amorphous HfO₂ with 6.7 OH/nm², reaction Hf(NEtMe)4 → HfC12H32N4(H)* (in which the surface's O-H bond parts, with what it took from the surface in brackets; Hf(NEtMe)4 = tetrakis(ethylmethylamido)hafnium), A = 1.19 nm², P = 10 Pa by transition-state theory on r2SCAN+rVV10 (remark: this method missed its lab check on sticking probabilities; crowded by its periodic images; includes a rearrangement of the surface; one patch of a glass that a learned potential made; the product can fall back, so it assumes a further step that takes 1 s; with estimated vibrations) → log10 of the site-normalized net reaction rate in s⁻¹ at 150 °C, with competing channels neglected 4.1, log10 of the site-normalized net reaction rate in s⁻¹ at 250 °C, with competing channels neglected 4.1, log10 of the site-normalized net reaction rate in s⁻¹ at 350 °C, with competing channels neglected 3.6, log10 of the site-normalized net reaction rate in s⁻¹ at 450 °C, with competing channels neglected 0.8
clean TiN(100) surface, reaction [C2F3O2]* + Mo(CO)6 → [C2F3O2]Mo(CO)5* + CO at a full inhibitor layer of CF3COOH (bound by CF3COOH → C2O2F3* + ½ H2; 5.6 per nm²), less one molecule per cell,, A = 1.78 nm², P = 10 Pa by transition-state theory on r2SCAN+rVV10 (remark: not checked against measurements; from a constrained structure, not a true saddle; the final products' energy is unknown; with estimated vibrations) → log10 of the site-normalized net reaction rate in s⁻¹ at 150 °C, with competing channels neglected -49.9, log10 of the site-normalized net reaction rate in s⁻¹ at 250 °C, with competing channels neglected -40.7, log10 of the site-normalized net reaction rate in s⁻¹ at 350 °C, with competing channels neglected -34.5
bare Ru(0001) slab, reaction Ru(EtCp)2 → C14H17Ru* + H* (by C-H scission; Ru(EtCp)2 = bis(ethylcyclopentadienyl)ruthenium) at a full inhibitor layer of (diethylamino)trimethylsilane (bound by SiMe3(NEt2) → SiC7H18N* + ½ H2; 1.9 per nm²), less one molecule per cell,, A = 1.57 nm², P = 10 Pa by transition-state theory on rev-vdW-DF2//r2SCAN+rVV10 (remark: not checked against measurements; an unconfirmed saddle; assumes that the H is carried off; the inhibitors move aside, over an unknown barrier; with estimated vibrations) → log10 of the site-normalized net reaction rate in s⁻¹ at 150 °C, with competing channels neglected 3.4, log10 of the site-normalized net reaction rate in s⁻¹ at 250 °C, with competing channels neglected 4.1, log10 of the site-normalized net reaction rate in s⁻¹ at 350 °C, with competing channels neglected 4.1
clean RuO₂(110) surface, reaction HfCl4 → HfCl3* + Cl*, A = 1.18 nm², P = 10 Pa by transition-state theory on rev-vdW-DF2//r2SCAN+rVV10 (remark: this method missed its lab check on sticking probabilities; its electronic state is in doubt; r2SCAN+rVV10's magnetism here may be an artefact) → log10 of the site-normalized net reaction rate in s⁻¹ at 150 °C, with competing channels neglected 4.2, log10 of the site-normalized net reaction rate in s⁻¹ at 250 °C, with competing channels neglected 4.1, log10 of the site-normalized net reaction rate in s⁻¹ at 350 °C, with competing channels neglected 4.1, log10 of the site-normalized net reaction rate in s⁻¹ at 450 °C, with competing channels neglected 4.0
uncovered cubic TaN(100) in a distorted form, reaction Si(nPr)(OMe)3 → C6H15O3Si* + H* (by C-H scission, on the surface's metal atoms; Si(nPr)(OMe)3 = trimethoxy(propyl)silane), A = 1.54 nm², P = 10 Pa by transition-state theory on optB88-vdW//r2SCAN+rVV10 (remark: r2SCAN+rVV10 missed its lab check on sticking probabilities; a structure isn't fully relaxed; assumes that the H is carried off; its electronic state is in doubt; the ideal slab's distortion is peculiar to this cell) → log10 of the site-normalized net reaction rate in s⁻¹ at 150 °C, with competing channels neglected -2.8, log10 of the site-normalized net reaction rate in s⁻¹ at 250 °C, with competing channels neglected -0.1, log10 of the site-normalized net reaction rate in s⁻¹ at 350 °C, with competing channels neglected 1.8, log10 of the site-normalized net reaction rate in s⁻¹ at 450 °C, with competing channels neglected 3.2
NiSi(010) (bare, space group Pnma, shortest axis b), reaction MoO2Cl2 → MoOCl2* + O* at a full inhibitor layer of aniline (bound by aniline → C6H6N* + H*; 2.7 per nm²), A = 1.13 nm², P = 10 Pa by transition-state theory on optB88-vdW//r2SCAN+rVV10 (remark: not checked against measurements; the product can fall back, so it assumes a further step that takes 1 s; the slab has a lower form; with estimated vibrations) → log10 of the site-normalized net reaction rate in s⁻¹ at 250 °C, with competing channels neglected -7.4, log10 of the site-normalized net reaction rate in s⁻¹ at 400 °C, with competing channels neglected -5.8, log10 of the site-normalized net reaction rate in s⁻¹ at 550 °C, with competing channels neglected -4.7
bare Cu(111), reaction Ru(tmm)(CO)3 → Ru(CO)3* + tmm* (Ru(tmm)(CO)3 = tricarbonyl(trimethylenemethane)ruthenium) at a full inhibitor layer of butyltrihydroxysilane (bound by Si(nBu)(OH)3 → SiC4H11O3* + ½ H2; 5.4 per nm²), 1.48 nm² cell, gas at 10 Pa by transition-state theory on optB88-vdW//r2SCAN+rVV10 (remark: not checked against measurements; a surface atom is drawn up, over an unknown barrier; from a constrained structure, not a true saddle; its electronic state is in doubt; the final products' energy is unknown; the reference layer relaxed to a lower form; with estimated vibrations) → log10 of the site-normalized net reaction rate in s⁻¹ at 150 °C, with competing channels neglected -40.1, log10 of the site-normalized net reaction rate in s⁻¹ at 250 °C, with competing channels neglected -32.6, log10 of the site-normalized net reaction rate in s⁻¹ at 350 °C, with competing channels neglected -27.4
bare Mo(110) slab, reaction Ta(NtBu)(NMe2)3 → C10H26N4Ta* + H* (by C-H scission; Ta(NtBu)(NMe2)3 = (tert-butylimido)tris(dimethylamido)tantalum) at a full inhibitor layer of butanethiol (bound by BuSH → C4H9S* + ½ H2; 5.9 per nm²), A = 1.54 nm², P = 10 Pa by transition-state theory on r2SCAN+rVV10 (remark: not checked against measurements; from a constrained structure, not a true saddle; the final products' energy is unknown; the inhibitors move aside, over an unknown barrier; with estimated vibrations) → log10 of the site-normalized net reaction rate in s⁻¹ at 150 °C, with competing channels neglected -75.1, log10 of the site-normalized net reaction rate in s⁻¹ at 250 °C, with competing channels neglected -61.9, log10 of the site-normalized net reaction rate in s⁻¹ at 350 °C, with competing channels neglected -53.0
amorphous SiO2 with 4.1 OH per nm², reaction O-H* + Ru(tmm)(CO)3 → O-Ru(CO)3(tmm·H)* (Ru(tmm)(CO)3 = tricarbonyl(trimethylenemethane)ruthenium) at a full inhibitor layer of octylphosphonic acid (bound by OctPO3H2 + OH* → PC8H18O3* + H2O; 4.1 per nm²), less one molecule per cell,, 1.45 nm² cell, gas at 10 Pa by transition-state theory on ωB97M-V//r2SCAN+rVV10 (remark: not checked against measurements; an unconfirmed saddle; one patch of a glass that a learned potential made; the product can fall back, so it assumes a further step that takes 1 s; the reference layer relaxed to a lower form; the slab has a lower form; with estimated vibrations) → log10 of the site-normalized net reaction rate in s⁻¹ at 150 °C, with competing channels neglected -23.3, log10 of the site-normalized net reaction rate in s⁻¹ at 250 °C, with competing channels neglected -21.6, log10 of the site-normalized net reaction rate in s⁻¹ at 350 °C, with competing channels neglected -20.4
amorphous MoO3 with 4.1 OH per nm² (a model of molybdenum's native oxide), carrying the product of Ru(cymene)(chd) → Ru(cymene)* + chd, reaction Ru(cymene)* + H2 → RuH(cymene)* + H* (with that H on an atom that held the fragment), A = 1.46 nm², P = 10 Pa by transition-state theory on HSE06-D3(BJ)//r2SCAN+rVV10 (remark: not checked against measurements; a lower path may exist; from a constrained structure, not a true saddle; includes a rearrangement of the surface; one patch of a glass that a learned potential made; the precursor's own reaction is doubtful; the product can fall back, so it assumes a further step that takes 1 s; with estimated vibrations) → log10 of the site-normalized net reaction rate in s⁻¹ at 150 °C, with competing channels neglected -0.3, log10 of the site-normalized net reaction rate in s⁻¹ at 250 °C, with competing channels neglected -2.2, log10 of the site-normalized net reaction rate in s⁻¹ at 350 °C, with competing channels neglected -3.5, log10 of the site-normalized net reaction rate in s⁻¹ at 450 °C, with competing channels neglected -4.4
amorphous Al₂O₃ with 7.2 OH/nm², reaction O-H* + Ru(EtCp)(NC4H4) → O-Ru(NC4H4)* + EtCpH (Ru(EtCp)(NC4H4) = (ethylcyclopentadienyl)(pyrrolyl)ruthenium), A = 1.11 nm², P = 10 Pa by transition-state theory on rev-vdW-DF2//r2SCAN+rVV10 (remark: this method missed its lab check on sticking probabilities; a lower path may exist; an upper limit; one patch of a glass that a learned potential made; the slab has a lower form) → log10 of the site-normalized net reaction rate in s⁻¹ at 150 °C, with competing channels neglected -19.4, log10 of the site-normalized net reaction rate in s⁻¹ at 250 °C, with competing channels neglected -12.8, log10 of the site-normalized net reaction rate in s⁻¹ at 450 °C, with competing channels neglected -9.0
bare W(110) slab, reaction Mo(MeCp)(CO)2(NO) → Mo(MeCp)(CO)2(NO)* (between the inhibitors; Mo(MeCp)(CO)2(NO) = dicarbonyl(methylcyclopentadienyl)(nitrosyl)molybdenum) at a full inhibitor layer of butanethiol (bound by BuSH → C4H9S* + ½ H2; 6.1 per nm²), less one molecule per cell,, A = 1.48 nm², P = 10 Pa by transition-state theory on r2SCAN+rVV10 (remark: not checked against measurements; from a constrained structure, not a true saddle; the reference layer relaxed to a lower form; the top may be a constrained point on the way into the layer; with estimated vibrations) → log10 of the site-normalized net reaction rate in s⁻¹ at 150 °C, with competing channels neglected -10.7, log10 of the site-normalized net reaction rate in s⁻¹ at 250 °C, with competing channels neglected -9.1, log10 of the site-normalized net reaction rate in s⁻¹ at 350 °C, with competing channels neglected -7.9
Si(100)-(2×1), with one H on each dimer atom, carrying the product of Mo(MeCp)(CO)2(NO) → Mo(MeCp)(CO)(NO)* + CO, reaction MoH(MeCp)(CO)(NO)* + H2 → MoH2(CO)(NO)* + MeCpH, 1.18 nm² cell, gas at 10 Pa by transition-state theory on rev-vdW-DF2//r2SCAN+rVV10 (remark: not checked against measurements; a lower path may exist; other bonds change too; the product can fall back, so it assumes a further step that takes 1 s) → log10 of the site-normalized net reaction rate in s⁻¹ at 150 °C, with competing channels neglected -27.4, log10 of the site-normalized net reaction rate in s⁻¹ at 250 °C, with competing channels neglected -22.4, log10 of the site-normalized net reaction rate in s⁻¹ at 350 °C, with competing channels neglected -17.7, log10 of the site-normalized net reaction rate in s⁻¹ at 450 °C, with competing channels neglected -14.3
hydrogen-passivated Si₀.₅Ge₀.₅(100)-(2×1) surface with a single H on every dimer atom, reaction Si-H* + GeCl4 → Si-GeCl3* + HCl, A = 1.22 nm², P = 10 Pa by transition-state theory on r2SCAN+rVV10 (remark: this method missed its lab check on sticking probabilities; one random arrangement of the alloy; other bonds change too; with estimated vibrations) → log10 of the site-normalized net reaction rate in s⁻¹ at 150 °C, with competing channels neglected -15.2, log10 of the site-normalized net reaction rate in s⁻¹ at 250 °C, with competing channels neglected -12.2, log10 of the site-normalized net reaction rate in s⁻¹ at 350 °C, with competing channels neglected -10.1, log10 of the site-normalized net reaction rate in s⁻¹ at 450 °C, with competing channels neglected -8.6
bare Co(0001) slab, reaction CoCp2 → Co(C5H5)* + C5H5* (CoCp2 = bis(cyclopentadienyl)cobalt) at a full inhibitor layer of acetic acid (bound by AcOH → C2H3O2* + ½ H2; 6.8 per nm²), A = 1.47 nm², P = 10 Pa by transition-state theory on rev-vdW-DF2//r2SCAN+rVV10 (remark: not checked against measurements; a structure isn't fully relaxed; a surface atom is drawn up, over an unknown barrier; from a constrained structure, not a true saddle; its electronic state is in doubt; the final products' energy is unknown; with estimated vibrations) → log10 of the site-normalized net reaction rate in s⁻¹ at 150 °C, with competing channels neglected -51.8, log10 of the site-normalized net reaction rate in s⁻¹ at 250 °C, with competing channels neglected -42.2, log10 of the site-normalized net reaction rate in s⁻¹ at 350 °C, with competing channels neglected -35.6
amorphous Si3N4 with 4.3 F and 4.3 NH per nm², reaction RuCp2 → Ru(C5H5)* + C5H5* (opening one of the surface's Si-N bonds; RuCp2 = bis(cyclopentadienyl)ruthenium), 1.16 nm² cell, gas at 10 Pa by transition-state theory on HSE06-D3(BJ)//r2SCAN+rVV10 (remark: r2SCAN+rVV10 missed its lab check on sticking probabilities; a higher saddle may lie on the way; crowded by its periodic images; its edge-sharing tetrahedra may be unusually reactive; one patch of a glass that a learned potential made; the product can fall back, so it assumes a further step that takes 1 s; the saddle covers only part of the step; the slab has a lower form; with estimated vibrations) → log10 of the site-normalized net reaction rate in s⁻¹ at 150 °C, with competing channels neglected -36.2, log10 of the site-normalized net reaction rate in s⁻¹ at 250 °C, with competing channels neglected -31.7, log10 of the site-normalized net reaction rate in s⁻¹ at 350 °C, with competing channels neglected -28.7, log10 of the site-normalized net reaction rate in s⁻¹ at 450 °C, with competing channels neglected -26.4